DFT results

1. reaction Ru(PhEt)* → Ru(cyclo[C(CH2CH2)CHCHCHCHCH])* + H* on Ru(10-15), PhEt: ethylbenzene: harmonic transition-state theory on optB88-vdW//rev-vdW-DF2 (remark: the same calculation in rev-vdW-DF2 missed its lab check on barriers; an adsorbate's ring lies on the surface, and has nearly left its metal) base-10 logarithm of the forward reaction rate constant in s⁻¹ at 200 °C 9.0, base-10 logarithm of the forward reaction rate constant in s⁻¹ at 300 °C 9.6, base-10 logarithm of the forward reaction rate constant in s⁻¹ at 400 °C 10.1